Simulation summary

B at the (11-21)[1-100] symmetric tilt grain boundary in hcp Ru, interstitial, 4.77 solute atoms per nm² by r2SCAN + Landauer transport (remark: this method missed its lab check on pure metals' clean boundaries; may not be converged) => solute-induced increase in specific grain boundary resistance 0.256 fΩ m², resistance-area product 0.652 fΩ m², mean electron reflection probability 50.6 %, G/A (Landauer) 0.7762 ×10¹⁵ S/m²
Sn at the Σ5 symmetric tilt GB in bcc Mo with boundary plane (310) and tilt axis [001], taking the place of molybdenum atoms, 6.37 solute atoms per square nanometre by LAK + Landauer transport (remark: the same calculation in r2SCAN missed its lab check on pure metals' clean boundaries; the solute changed the boundary's structure; may not be converged) => solute-induced increase in specific grain boundary resistance 0.478 fΩ m², resistance-area product 1.18 fΩ m², mean electron reflection probability 58.3 %, G/A (Landauer) 0.4937 ×10¹⁵ S/m²
H at the symmetric Σ11 (113)[11̄0] tilt GB in face-centered cubic Ir, interstitial, 8.16 solute atoms/nm² by PBEsol with spin–orbit coupling + Landauer transport (remark: the same calculation in r2SCAN missed its lab check on pure metals' clean boundaries; may not be converged) => solute-induced increase in specific grain boundary resistance 0.029 fΩ m², resistance-area product 0.357 fΩ m², mean electron reflection probability 40.9 %, G/A (Landauer) 1.146 ×10¹⁵ S/m²
Σ5 (210)[001] symmetric tilt grain boundary of Cu3Au-type Al₃Sc with substitutional Ru on Al sites, 0.89 solute atoms/nm² by r2SCAN + Landauer transport (remark: this method missed its lab check on pure metals' clean boundaries; may not be converged) => solute-induced increase in specific grain boundary resistance 0.65 fΩ m², resistance-area product 2.18 fΩ m², mean electron reflection probability 55.7 %, G/A (Landauer) 0.2552 ×10¹⁵ S/m²
Ta at the Σ5 (310)[001] symmetric tilt grain boundary of Cu (fcc), taking the place of copper atoms, 1.24 solute atoms per square nanometre by r2SCAN + Landauer transport (remark: this method missed its lab check on pure metals' clean boundaries; may not be converged) => solute-induced increase in specific grain boundary resistance 0.204 fΩ m², resistance-area product 0.356 fΩ m², mean electron reflection probability 29.0 %, G/A (Landauer) 0.8126 ×10¹⁵ S/m²
Ag at the Σ5 (210)[001] symmetric tilt grain boundary of Rh (fcc), taking the place of rhodium atoms, 3.1 solute atoms per square nanometre by LAK + Landauer transport (remark: the same calculation in r2SCAN missed its lab check on pure metals' clean boundaries; may not be converged) => solute-induced increase in specific grain boundary resistance 0.106 fΩ m², resistance-area product 0.408 fΩ m², mean electron reflection probability 49.1 %, G/A (Landauer) 1.206 ×10¹⁵ S/m²
S on the Si site at the (111) twin boundary in MnP-type NiSi, 0.88 solute atoms/nm² by r2SCAN + Landauer transport (remark: this method missed its lab check on pure metals' clean boundaries; may not be converged) => solute-induced increase in specific grain boundary resistance 0.010 fΩ m², resistance-area product 1.56 fΩ m², mean electron reflection probability 48.9 %, G/A (Landauer) 0.3131 ×10¹⁵ S/m²
interstitial C atom at the asymmetrical (3 4̄ 0)/(2 1̄1 10) boundary of a Σ75 (52.2°) bicrystal of CsCl-type RuAl, site no. 3 of 125 in order of increasing energy from a machine-learning potential, 0.75 solutes per nm² by r2SCAN + Landauer transport (remark: this method missed its lab check on pure metals' clean boundaries) => solute-induced increase in specific grain boundary resistance 0.105 fΩ m², resistance-area product 1.45 fΩ m², average reflection probability R for electrons incident from the (3 4̄ 0) grain 66.2 %, average reflection probability R for electrons incident from the (2 1̄1 10) grain 66.3 %, G/A (Landauer) 0.4586 ×10¹⁵ S/m²
ruthenium on the Ni sublattice at the Σ3 (112)[11̄0] symmetric tilt grain boundary in NiAl with the CsCl structure, 4.98 solute atoms/nm² by PBEsol + Landauer transport (remark: the same calculation in r2SCAN missed its lab check on pure metals' clean boundaries; may not be converged) => solute-induced increase in specific grain boundary resistance 0.374 fΩ m², resistance-area product 0.655 fΩ m², mean electron reflection probability 40.7 %, G/A (Landauer) 0.6222 ×10¹⁵ S/m²
Ta substituting for Ti at the (011) twin boundary in C54 TiSi₂, 3.53 nm⁻² solute, setting a < b < c by r2SCAN + Landauer transport (remark: this method missed its lab check on pure metals' clean boundaries; the solute hardly binds there; the solute's site lies off the boundary plane; may not be converged) => solute-induced increase in specific grain boundary resistance 0.261 fΩ m², resistance-area product 1.09 fΩ m², mean electron reflection probability 39.9 %, G/A (Landauer) 0.3673 ×10¹⁵ S/m²
S substituting for Cu at the (211) twin boundary in θ-CuAl2, 2.71 solute atoms/nm² by r2SCAN + Landauer transport (remark: this method missed its lab check on pure metals' clean boundaries; may include another fault beside the boundary; the solute changed the boundary's structure; may not be converged) => solute-induced increase in specific grain boundary resistance 0.351 fΩ m², resistance-area product 1.26 fΩ m², mean electron reflection probability 54.6 %, G/A (Landauer) 0.4320 ×10¹⁵ S/m²
interstitial B at the (112)[1-10] symmetric tilt grain boundary in C11b MoSi2, 4.89 solute atoms/nm² by LAK + Landauer transport (remark: the same calculation in r2SCAN missed its lab check on pure metals' clean boundaries; the functionals differ widely on the added resistance; may not be converged; sensitive to the cell, as the crystal has few channels) => solute-induced increase in specific grain boundary resistance -1.5 fΩ m², resistance-area product 14.9 fΩ m², mean electron reflection probability 63.4 %, G/A (Landauer) 0.04264 ×10¹⁵ S/m²